Crystal, Symmetry, Functional, a-axis lattice constant [Å], Cell length c [Å]
Y8Si3Te4Se, R-3m, r2SCAN, 8.440, 21.23